We ran CCSD(T)//PBE0-D3(BJ) on the gas-phase reaction SiMe3(iPr) → SiHMe3 + propene (remark: not checked against measurements) and found that its one-step enthalpy of the transition state relative to the reactants at 298 K is 378.1 kJ mol⁻¹.
We ran CCSD(T)//PBE0-D3(BJ) on the gas-phase reaction MoBr4 + SiH4 → MoHBr3 + SiH3Br (remark: not checked against measurements; oxidative addition wasn't searched) and found that its HTS − ΣH(separated reactants) at 298 K, one step is 94.1 kJ mol⁻¹.
We ran ωB97M(2)//ωB97M-V on the gas-phase reaction AlCl3 + H2O → AlCl2(OH) + HCl (remark: not checked against measurements; the saddle lies below the separated products; the reactants first form a complex; the barrier from the reactants' complex may be much higher) and found that its HTS − ΣH(separated reactants) at 298 K, one step is -16.2 kJ mol⁻¹.
We ran ωB97M(2)//PBE0-D3(BJ) on the gas-phase reaction PH2(OSiMe3) → PH + SiMe3(OH) (remark: not checked against measurements; the products need a change of spin) and found that its one-step enthalpy of the transition state relative to the reactants at 298 K is 271.4 kJ mol⁻¹.